Calculated properties

Compound	System	Functional	Remark	Work function Φ [eV]	Work function change upon surface modification [eV]
initially unpassivated rhodium (111) surface with hydrogen adsorbed to an areal density of 5.4 atoms/nm²	periodic surface cell, 0.75 nm² in area	RPBE//r2SCAN+rVV10	its electronic state is in doubt; r2SCAN+rVV10 missed its lab check on level shifts; r2SCAN+rVV10's magnetism here may be an artefact	5.08	0.09